Simulation summary

BeMg3Se4 (P-43m, #215); DFT-HSE06 (remark: doubtful: it includes the strain energy of another functional's geometry); ΔH_mix relative to MgSe (F-43m) and BeSe (F-43m): 47.55 meV/atom
BeMgSe2 (P-4m2, #115); DFT-PBEsol (remark: doubtful: the cell and its end members may not have kept one structure); ΔH_mix relative to MgSe (F-43m) and BeSe (F-43m): 71.60 meV/atom